Computed values

the barium silver bismuth arsenide BaAg₂BiAs [P4/nmm] was studied in DFT-PBEsol (remark: without LO-TO splitting), where its maximum zone-center phonon frequency (no LO-TO splitting) equals 204 cm^-1.

a (0001)-oriented hexagonal YH₃O₃ surface (3.5 Å thick film) was studied in vdW-DF-cx, where its theoretical band gap E_g equals 4.70 eV.

Within HLE17, a (010) slab of beryllium zinc telluride BeZnTe₂ [Pna2₁] (4.1 Å thick film) is found to have a VBM depth below vacuum of 7.10 eV.

Within hybrid DFT (HSE06), a (10-10) slab of BaZrO₃ (barium zirconium oxide) [R-3c] (3.4 Å thick film) is found to have a mean nearest-neighbour (NN) spacing of 2.037 Å, a separation of the film's two opposite outermost atomic planes of 3.978 Å and a shortest interatomic distance of 1.864 Å.

A (11-20) film of PbSnTe2 (about 9 Å thick ({110} on the underlying cubic axes)) was studied in DFT-PBEsol, where its VBM depth below vacuum equals 4.52 eV.

Cd substituting for Zn in Sc3ZnN2 [P63/mmc] (1 in 8) was studied in r2SCAN+SOC (remark: doubtful: it includes the strain energy of another functional's geometry), where its substitutional energy equals -0.11 eV.

Within DFT-PBEsol, Sb on the Si site (next to 3 Si, 5 Ta and 2 V) in tantalum vanadium silicide Ta₄V₂Si₅ [C2/c] (substitution level 1/20) is found to have a substitutional energy of 2.28 eV.

A (110) slab of Ta-Co-In compound TaCo₂In [Fm-3m] (4.3 Å thick film) was studied in SevenNet-0 (machine-learned potential), where its γ_surf equals 1.42 J m-2.

A (100) slab of barium strontium cadmium arsenide BaSrCdAs₂ [Cmc2₁] (4.5 Å thick film) was studied in r2SCAN+D3(BJ)-ATM, where its γ_surf equals 0.81 J m-2.

Ni on the Ir site in Fe-Ir compound Fe₃Ir [P4/mmm] (substitution level 1/8) was studied in r2SCAN+rVV10, where its density of states within about 0.4 eV of the Fermi energy equals 0.475 states/eV per atom, its spin polarization around the Fermi energy equals -38.61 %, its total magnetic moment per cell equals 76.27 Bohr magnetons and its largest atomic spin magnetic moment equals 3.085 Bohr magnetons.

Within DFT (r2SCAN), the Sr-Pd-Ga compound Sr₂PdGa₁₀ [I4/mmm] is found to have a formation energy from the elements of -0.49 eV atom⁻¹.

Sr₄Sb₂O [I4mm] was studied in SCAN+rVV10 (remark: doubtful: it includes the strain energy of another functional's geometry), where its formation energy from the elements equals -1.78 eV atom⁻¹.

Within r2SCAN+D3(BJ), the bismuth gallium tin telluride BiGaSnTe [R3m] is found to have a cell length a of 4.296 Å and a c-axis lattice parameter of 25.56 Å.

ordered GaAs₀.₅Sb₀.₅ [P1] was studied in DFT (r2SCAN), where its cell length a equals 4.177 Å, its lattice parameter b equals 7.216 Å and its c-axis lattice parameter equals 7.230 Å.

A film, in (11-20) orientation, of CdInSbSe (about 9 Å thick, orientation given in the ordered crystal's axes, with phosphorus in place of the outermost antimony) was studied in hybrid DFT (HSE06), where its electron affinity equals 4.01 eV.

Within OFR2, the yttrium nickel phosphide YNiP₂ [I-4m2] (remark: doubtful: it includes the strain energy of another functional's geometry) is found to have a formation energy from the elements of -1.12 eV atom⁻¹.

Within PET-OMAD-S+D3(BJ) (machine-learned potential), Ag on the Mg site (site 2 of 2) in magnesium zinc sulfide Mg₂Zn₅S₇ [R3m] (substitution level 1/6) is found to have a substitutional energy of 3.39 eV.

Within DFT (r2SCAN), the (101) surface of CaLa2Cu2O6 [I4/mmm] (11.1 Å film) is found to have a work function φ of 4.29 eV.

S on the P site (site 1 of 8) in ordered In₀.₃₇₅Al₀.₆₂₅P [R3m] (substitution level 1/24) was studied in DFT (r2SCAN), where its theoretical largest gap near E_F equals 1.323 eV and its theoretical energy gap between occupied and unoccupied states equals 0.000 eV.

Within optB88-vdW, a (110) slab of Ag-Cu-Zn compound AgCu₄Zn₅ [P4/mmm] (8.1 Å thick film) is found to have a theoretical band gap E_g of 0.00 eV.

Nb on the Ta site in Ta-Ni compound TaNi₃ [P6₃/mmc] (substitution level 1/6) was studied in GAM, where its substitutional energy equals 0.16 eV.

Within DFT (r2SCAN), Ge substituting for Si in Nb5Si2P [Fmmm] (1 in 8) is found to have a density of states within about 0.4 eV of the Fermi energy of 0.489 states/eV per atom.

A 2D form of RhTeBr [C2/m] (3 ML) was studied in HISS+SOC, where its VBM depth below vacuum equals 6.19 eV.

As on the Te site (site 2 of 3) in a sheet of Bi₂Te₃ (dibismuth tritelluride) (substitution level 1/18) was studied in DFT (LDA), where its work function φ equals 5.34 eV.